Computed values

LiInF4 (Pbcn) / r²SCAN / mean Li Bader volume 2.8 Å^3 / mean In Bader volume 11.2 Å^3 / mean F Bader volume 13.8 Å^3